[DFT-r2SCAN] AgBiP2Se6 (R3, no. 146): formation energy = -0.25 eV/atom
[r2SCAN+rVV10] TiNb3Te3I5 (Cm, no. 8): formation energy = -0.68 eV/atom
[r2SCAN+rVV10] TiGeO4 (P2_12_12, no. 18): computed band gap = 2.58 eV
[DFT-r2SCAN] Al2C (R-3m, no. 166): density = 2.76 g/cm³, energy above competing phases = 143 meV/atom, cohesive energy = 4.96 eV/atom, states at Fermi level = 0.16 per eV per atom
[vdW-DF3-opt2] GaSiSbTe (P-6m2, no. 187): formation energy = -0.07 eV/atom
[DFT-r2SCAN] TaMo2 (P4/mmm, no. 123): magnetic moment = 0.00 μB/atom
[DFT-r2SCAN] Y5TaMo2O16 (P2/c, no. 13), temperature: 300: lattice thermal conductivity in its best direction at 300 K by the Boltzmann equation in r2SCAN = 2.92 W/(m K), mean lattice thermal conductivity with one isotope of each element at 300 K by the Boltzmann equation in r2SCAN = 2.21 W/(m K), share of the heat-carrying phonons' scattering that is by four-phonon collisions at 300 K by the Boltzmann equation in r2SCAN = 7.0 %, free path beyond which half of the heat is carried at 300 K by the Boltzmann equation in r2SCAN = 12.5 nm, lattice thermal conductivity along a at 300 K by the Boltzmann equation in r2SCAN = 2.21 W/(m K), lattice thermal conductivity along b at 300 K by the Boltzmann equation in r2SCAN = 1.72 W/(m K)
[DFT-r2SCAN] NbNiIr (Pnma, no. 62), (210) surface, spin-paired calculation: work function = 4.70 eV
[Boltzmann equation in r2SCAN] Mg4Nb2O9 (P-3c1): share of the lattice thermal conductivity that is tunnelling between modes at 300 K by the Boltzmann equation in r2SCAN = 8.29 %, ratio of the best direction's lattice thermal conductivity to the worst's at 300 K by the Boltzmann equation in r2SCAN = 1.05, lattice thermal conductivity in its worst direction at 300 K by the Boltzmann equation in r2SCAN = 7.41 W/(m K), mean width of the phonons, as a share of their frequency, at 300 K by the Boltzmann equation in r2SCAN = 1.77 %, mean lattice thermal conductivity in r2SCAN at 300 K = 7.5 W/(m K)
[r2SCAN+U] Na3CaFe2(PO4)3 (P-1, no. 2): shear modulus = 46 GPa, Young's modulus = 119 GPa
[DFT-HSE06] ScSbTe2I2 (C2/m, no. 12), carriers: electrons: electron mass in HSE06, in the lightest direction = 0.21 mₑ, electron mass in HSE06, in the heaviest direction = 9.21 mₑ, assured density-of-states mass of the electrons in HSE06 = 1.06 mₑ, complexity factor of the electrons in HSE06 = 3, assured complexity factor of the electrons in HSE06 = 3, least vertical distance from the electrons' band to the next, near its edge, in HSE06 = 0.32 eV
[DFT-r2SCAN] LuBO3 (Cmcm, no. 63), (010) surface: surface energy = 1.02 J/m2
[DFT-r2SCAN] Sc2SbS (Pnma, no. 62): bulk modulus = 83 GPa
[r2SCAN+U] LiFe2AlRh2O8 (P4_32_12, no. 96): computed band gap = 1.32 eV
[r2SCAN+rVV10] GaSeCl (P3m1): shear modulus = 15 GPa, Young's modulus = 38 GPa
[DFT-r2SCAN] LiCuSb (F-43m, no. 216): resistivity at 300 K of a square wire 8 nm wide in r2SCAN = 19.5 μΩ cm